Computed values

We ran r2SCAN on Eu4O19Os6 (space group #197) and found that its E_f is -1.90 eV/atom.
We ran HSE06 on Br3CsLiTl (space group #11) and found that its calculated band gap is 4.41 eV.